InGaP2 (#156), (11-20)-oriented surface, 6.0 Å thick by r2SCAN+D3(BJ) → E_surf 0.85 J m-2
fcc In, (001)-oriented surface, 14.4 Å thick by PET-MAD-S 1.6 (machine-learned potential) → E_surf 0.38 J m-2; vs observed: In (I4/mmm): mean surface energy 0.63 J/m² (generally measured just below melting point)